Simulation summary

Task: estimate the r²SCAN result for a Ga atom (bonded to 5 O; to 4 O without the defect; 3.36 Å from the defect) at an O vacancy with one H 3.6 Å away (charge -1; as H on metal; the missing O was bonded to 1 In and 2 Ga; the metals nearest to the vacant site are In at 1.5 Å, Ga at 1.7 Å, In at 2.5 Å, Ga at 3.0 Å and Ga at 3.3 Å) in amorphous InGaO_x (In/Ga = 1/2) (remark: such values missed their lab check; a learned potential made the glass; metals trap two of the electrons, and in HSE06 such forms are almost never as stable as charge +1).
Answer: ⁷¹Ga QCC (C_Q) -17.8 MHz and EFG asymmetry parameter η 0.77

Q: What does HSE06 on r2SCAN geometries give for a Ga atom (bonded to 4 O at 1.84 to 1.86 Å) (the lower in coupling of 2 such) in am-Ga2O3 (quenched structure 8, no defects) (remark: such values missed their lab check; a learned potential made the glass)?
A: The ⁷¹Ga QCC (C_Q) is -22.8 MHz.

Q: What does HSE06 on r2SCAN geometries give for a Ga atom (neighbours O at 1.79, 1.84, 1.86 and 1.92 Å; nearest metal Ga at 2.86 Å; 3.55 Å from the defect) at an O vacancy (charge +2; the missing O was bonded to 3 Ga; nearest metals Ga at 2.0 Å, Ga at 2.5 Å, Ga at 3.1 Å, Ga at 3.5 Å and Ga at 3.5 Å) in amorphous Ga-Zn oxide (Ga:Zn = 2:1) (remark: such values missed their lab check; a learned potential made the glass; the sign means little, as η is near 1)?
A: The ⁷¹Ga QCC (C_Q) is -21.9 MHz and the EFG asymmetry parameter η is 0.94.

Task: estimate the HSE06 on r2SCAN geometries result for a Ga atom (bonded to 5 O; 3.05 Å from the defect) at an O vacancy (charge +2; the missing O was bonded to 4 Ga; nearest metals Ga at 2.2 Å, Ga at 2.3 Å, Ga at 3.1 Å, Ga at 3.1 Å and Ga at 3.1 Å) in amorphous InGaO_x (In/Ga = 1/5) (remark: such values missed their lab check; a learned potential made the glass; includes a lasting rearrangement of the glass; the sign means little, as η is near 1).
Answer: ⁷¹Ga QCC (C_Q) 22.3 MHz

Q: What does LAK on r2SCAN geometries give for a Ga atom (bonded to 4 O; 2.38 Å from the defect) at interstitial H (charge +1; as a hydroxyl; nearest metals Ga at 2.4 Å, Ga at 2.4 Å, Ga at 2.8 Å, Ga at 3.0 Å and Ga at 3.1 Å) in amorphous GaZnO_x (Ga/Zn = 5/1) (remark: such values missed their lab check; a learned potential made the glass; the sign means little, as η is near 1)?
A: The ⁷¹Ga QCC (C_Q) is -12.7 MHz.

Q: What does LAK on r2SCAN geometries give for a Ga atom (bonded to 4 O; 3.90 Å from the defect) at interstitial H (charge -1; as a hydroxyl; nearest metals Zn at 2.2 Å, Zn at 2.3 Å, Ga at 2.4 Å, Ga at 2.5 Å and Zn at 2.6 Å) in amorphous GaZnO_x (Ga/Zn = 1/1) (remark: such values missed their lab check; a learned potential made the glass; metals trap two of the electrons; includes a lasting rearrangement of the glass)?
A: The ⁷¹Ga QCC (C_Q) is 17.8 MHz.

Task: estimate the r²SCAN result for a Ga atom (bonded to 4 O; 2.58 Å from the defect) at an O vacancy (charge +2; the missing O was bonded to 1 In and 2 Ga; nearest metals In at 1.9 Å, Ga at 2.5 Å, Ga at 2.6 Å, Ga at 3.0 Å and Ga at 3.3 Å) in a-InGaZnO (In:Ga:Zn = 2:3:1) (remark: such values missed their lab check; a learned potential made the glass).
Answer: ⁷¹Ga QCC (C_Q) 13.7 MHz and EFG asymmetry parameter η 0.71